Computed values

Au8Cu3 in C2/m, #12, neutral Cu-site vacancy (V_Cu) (next to 12 Au), 33-atom host supercell by r2SCAN meta-GGA → mean outward shift of the defect site's first shell of neighbours -0.013 Å, largest shift of a host atom 0.031 Å